Crystal, Space group, Functional, Voigt–Reuss–Hill shear modulus [GPa], E_VRH [GPa], Polycrystalline Poisson's ratio ν (Hill average), "Hardness (Vickers, empirical estimate) [GPa]", Longitudinal sound speed in the polycrystalline material [km/s], Transverse sound velocity v_t of the polycrystalline aggregate [km/s]
monoclinic Ga2AlAsSb2, Cm, MACE-MPA-0 (machine-learned potential), 27.64, 70.71, 0.279, 4.174, 4.318, 2.390